| Formula | Symmetry | Case | Functional | Result |
|---|---|---|---|---|
| monoclinic CaSnGeO<sub>5</sub> | C2/c, No. 15 | - | HSE06 | calculated energy band gap 4.53 eV |
| rhombohedral Ba<sub>2</sub>PI | R-3m, No. 166 | - | r²SCAN+rVV10 | net magnetization 0.00 μB/atom |
| LaAcRu4 | F-43m | - | r2SCAN | site magnetic moment (max.) 0.93 Bohr magnetons; μ_0M_s 0.33 T; abs(P(E<sub>F</sub>)) 64 %; energy of the lowest non-ferromagnetic order relative to the ferromagnetic state 8 meV per magnetic atom |
| orthorhombic Bi<sub>2</sub>O<sub>2</sub>(TeO<sub>3</sub>) | Cmc2<sub>1</sub>, No. 36 | - | r²SCAN+rVV10 | net magnetization 0.00 μB/atom |
| tetragonal Li<sub>3</sub>PH<sub>2</sub> | P4mm, No. 99 | - | r²SCAN+rVV10 | enthalpy of formation -0.49 eV atom⁻¹ |
| Th3Pt2AuAl3 | P-62m | - | r2SCAN | enthalpy of formation -0.97 eV atom⁻¹ |
| Na2SnO3 | C2/m | - | r2SCAN | bulk modulus B 94 GPa |
| rhombohedral LiICl<sub>6</sub> | R-3, No. 148 | - | r2SCAN | enthalpy of formation -0.63 eV atom⁻¹ |
| orthorhombic La<sub>3</sub>CuGe<sub>2</sub> | Pnma, No. 62 | (101) facet | r2SCAN | surface formation energy 0.79 J/m^2 |
| orthorhombic SrNiGe | Pnma, No. 62 | - | r²SCAN, from the optical spectrum | free-carrier plasma frequency ω<sub>p</sub> 2.44 eV |
| monoclinic Li<sub>2</sub>Sc<sub>3</sub>O<sub>5</sub> | C2/m, No. 12 | - | PBEsol | net magnetization 0.00 μB/atom |
| TcRh4 | R-3m | - | r2SCAN | ħω_p (r²SCAN) 7.84 eV; electrical resistivity of a square nanowire 8 nm wide at room temperature (r2SCAN) 11.8 μΩ·cm; phonon-limited resistivity at 77 K from the Ziman formula (r2SCAN) 1.30 μΩ·cm; r2SCAN relative temperature coefficient of the electron-phonon resistivity, d(ln ρ)/dT, at room temperature 0.37 % per K; Drude momentum relaxation time at room temperature calculated with r²SCAN 7.9 fs; maximum-to-minimum directional resistivity ratio 2.51 |